DFT results

According to r2SCAN meta-GGA, HfLi₈O₆ in R3̄ has a net magnetization of 0.0 μB/atom.
At the r2SCAN+rVV10 level, Zr₆CI₁₂ in R3̄ shows a net magnetization of 0.0 μB/atom.
According to r2SCAN meta-GGA, TlPtBa in P4/nmm has a net magnetization of 0.0 μB/atom.
At the DFT (PBE) level, Th3Ga2 in P4/mbm shows a net magnetization of 0.0 μB/atom.
According to r2SCAN+rVV10, Na3ScBr6 in C2 has a net magnetization of 0.0 μB/atom.
At the DFT (PBE) level, PbBe₂Pt₃ in P6/mmm shows a net magnetization of 0.0 μB/atom.
According to r2SCAN meta-GGA, InNbTe₂O₈ in Pca2₁ has a net magnetization of 0.0 μB/atom.
At the r2SCAN+rVV10 level, GaBa₂SbO₆ in Fm3̄m shows a net magnetization of 0.0 μB/atom.
According to r2SCAN meta-GGA, InBiBa₂O₆ in Fm3̄m has a net magnetization of 0.0 μB/atom.
At the rev-vdW-DF2 level, SnGeS2 in Cmc21 shows a net magnetization of 0.0 μB/atom.
At the r2SCAN meta-GGA level, LaTeF in P4/nmm shows a net magnetization of 0.0 μB/atom.
At the HSE06+D3 level, CsNaMg(CO3)2 in R-3 shows a net magnetization of 0.0 μB/atom.
According to r2SCAN meta-GGA, LaCoCu4 in Cmmm has a net magnetization of 0.0 μB/atom.
At the rev-vdW-DF2 level, PaTe₃ in P2₁/m shows a net magnetization of 0.0 μB/atom.
According to r2SCAN+rVV10, GaMgLa in P6̄2m has a net magnetization of 0.0 μB/atom.
At the r2SCAN+rVV10 level, PbICl in P4/nmm shows a net magnetization of 0.0 μB/atom.
At the r2SCAN meta-GGA level, Tl2MoO4 in C2 shows a net magnetization of 0.0 μB/atom.
At the BEEF-vdW level, ScCu2Si2 in I4/mmm shows a net magnetization of 0.0 μB/atom.
According to r2SCAN+rVV10, In₅CuSe₈ in P4̄2m has a net magnetization of 0.0 μB/atom.
At the r2SCAN meta-GGA level, ilmenite silver antimonate in R3̄ shows a net magnetization of 0.0 μB/atom.
According to r2SCAN+rVV10, CaIn2Te4 in Cccm has a net magnetization of 0.0 μB/atom.
At the r2SCAN meta-GGA level, Y₂LiCsO₄ in P2/m shows a net magnetization of 0.0 μB/atom.
According to r2SCAN meta-GGA, BeEuAsF in R3̄m has a net magnetization of 1.8 μB/atom.
At the HSE06+D3 level, K2Ca(CO3)2 in R-3m shows a net magnetization of 0.0 μB/atom.
At the r2SCAN meta-GGA level, PtNdSb in P6₃/mmc (remark: 4f moments left out) shows a net magnetization of 0.0 μB/atom.
At the r2SCAN+rVV10 level, CuZn3Po4 in P-43m shows a net magnetization of 0.0 μB/atom.
According to r2SCAN meta-GGA, BaNiGe in Pnma has a net magnetization of 0.0 μB/atom.
According to r2SCAN+rVV10, TlSe-type thallium indium disulfide in I4/mcm has a net magnetization of 0.0 μB/atom.
According to r2SCAN meta-GGA, RbCaBi2O6 in Pmc21 has a net magnetization of 0.0 μB/atom.
At the r2SCAN meta-GGA level, BaLi₂O₂ in Pnma shows a net magnetization of 0.0 μB/atom.
According to r2SCAN+rVV10, GaZn₂Se₃Br in P1 has a net magnetization of 0.0 μB/atom.
At the r2SCAN meta-GGA level, Pb₂Pt₂Ac in P4/nmm shows a net magnetization of 0.0 μB/atom.